DFT results

According to r²SCAN+rVV10, Ba3WO5Cl2 (Amm2) has a lowest zone-centre optical mode frequency of 70 1/cm, a top of the phonon spectrum at Γ with the LO–TO correction applied of 978 1/cm and an average polar-mode frequency ⟨ω⟩ of 104 1/cm.